Zn substituting for Ni at the Σ3 (111)[1-10] symmetric tilt grain boundary in CsCl-type NiAl, 3.52 solute atoms per nm² by LAK + Landauer transport (remark: the same calculation in r2SCAN missed its lab check on pure metals' clean boundaries; may not be converged) -> ΔγGB (specific resistance change from the clean GB) 0.105 fΩ m², specific resistance (resistance × area) 0.823 fΩ m², 1 − T̄ (T̄ = mean electron transmission probability) 47.1 %, G/A (Landauer) 0.5717 ×10¹⁵ S/m²